Computed values

Cd4Mg3S2Se5 (R3m) was studied in GGA-PBEsol, where its ΔEf equals -0.84 eV atom⁻¹.
Within PET-OMat-S (machine-learned potential), CaINSr (P63mc, #186) is found to have a VRH shear modulus G of 27.50 GPa, a modulus of elasticity (Hill average) of 68.52 GPa, an energy difference ΔE with respect to the R-3m phase of -2.64 meV/atom, a ν (Hill average) of 0.246, a speed of sound (longitudinal, polycrystalline) of 4.299 km s⁻¹ and a polycrystalline transverse sound velocity of 2.495 km s⁻¹.